Simulation summary

formula, space group, case, method, E_surf [J m⁻²]
Ag9Mg5 (0 1 0) surface, "Cm, No. 8", -, LDA, 1.2
BaClO3ScSr (0 0 1) surface, "P-42_1m, No. 113", -, r²SCAN, 0.1
B4BiO12Sc2Y (10-14) surface, "R-3, No. 148", -, r²SCAN, 0.9
MnO2V (10-17) surface, "R-3m, No. 166", -, r2SCAN+U, 1.2
Ga2GeN4Zn (1 0 2) surface, "I-42m, No. 121", -, r²SCAN, 2.0
Cs2HfO3, Pnma, (100) surface, r2SCAN+rVV10, 0.3
Au3Cu4O12Pb (1 1 1) surface, "Im-3, No. 204", -, r²SCAN, 1.2
double perovskite AlCa2NbO6 (1 1 0) surface, -, -, r²SCAN, 1.4